formula  system  method  remark  change in adsorption energy from the clean surface (positive if weaker) [eV]
BH2 adsorbed on the (10-15) surface of Ru precovered with 2.4 Me-amd per nm²  1.69 nm² cell, Me-amd: N,N'-dimethylacetamidinate  rev-vdW-DF2  this method missed its lab check on clean surfaces; the clean surface's cell may differ in width  0.28